Relaxed structures from a DFT study of the gas-phase oxidative addition Ir(Me-amd)(CO)2 + H2O → IrH(Me-amd)(OH)(CO)2; Me-amd: N,N'-dimethylacetamidinate

They can include metastable forms and fragments. Learned potentials proposed many of the starting structures.

A free molecule (6 C, 11 H, 1 Ir, 2 N and 3 O atoms, singlet), relaxed in ωB97X-D3(BJ):
23
pbc="F F F"
Ir 0.491 -0.077 1.489
C -1.974 1.501 0.229
H -2.049 2.198 1.077
H -2.678 0.668 0.403
H -2.288 2.042 -0.679
N -0.614 1.03 0.125
C -0.121 0.387 -0.937
C -0.792 0.336 -2.275
H -1.552 -0.461 -2.256
H -1.295 1.287 -2.5
H -0.076 0.115 -3.077
N 0.988 -0.242 -0.599
C 1.617 -1.28 -1.378
H 1.579 -1.072 -2.46
H 2.676 -1.361 -1.091
H 1.134 -2.256 -1.194
C 1.51 -1.304 2.51
O 2.09 -2.072 3.117
C 1.578 1.413 1.874
O 2.204 2.336 2.11
H -0.34 0.203 2.825
O -0.768 -1.57 0.971
H -1.319 -1.821 1.718

The reactants' complex (6 C, 11 H, 1 Ir, 2 N and 3 O atoms, singlet), relaxed in ωB97X-D3(BJ):
23
pbc="F F F"
Ir -0.733 0.925 -1.311
C -2.09 -1.062 0.9
H -2.259 -1.07 1.99
H -1.664 -2.037 0.605
H -3.071 -0.954 0.416
N -1.247 0.044 0.501
C -0.037 0.266 1.009
C 0.558 -0.465 2.17
H 1.305 0.151 2.688
H 1.056 -1.368 1.78
H -0.216 -0.774 2.884
N 0.593 1.177 0.271
C 2.006 1.464 0.388
H 2.249 2.324 -0.251
H 2.282 1.732 1.422
H 2.631 0.61 0.069
C -2.133 0.417 -2.425
O -3.006 0.07 -3.083
C 0.123 1.806 -2.708
O 0.69 2.345 -3.546
O 1.063 -1.919 -0.871
H 1.332 -2.486 -1.603
H 0.567 -1.195 -1.293
